PBE run on Ge3SiO8 (P2) finished: CBM effective mass = 0.25 m0
r2SCAN run on CdSnSiGeO7 (P1), +2.4% uniaxial strain along [010] finished: CBM effective mass = 0.32 m0